First-principles data

RbLiCrO<sub>4</sub> [P31c] by r²SCAN -> largest linear electro-optic coefficient 2.63 pm/V, largest product of the cubed refractive index and the Pockels coefficient 11.7 pm/V, max. EO figure of merit n³r/ε<sub>r</sub> (ε<sub>r</sub> parallel to the field) 2.05 pm/V
CuAlBr<sub>4</sub> [P-42c] by r²SCAN and r²SCAN+rVV10 -> largest linear electro-optic coefficient 1.70 pm/V, largest product of the cubed refractive index and the Pockels coefficient 11.1 pm/V, max. EO figure of merit n³r/ε<sub>r</sub> (ε<sub>r</sub> parallel to the field) 2.31 pm/V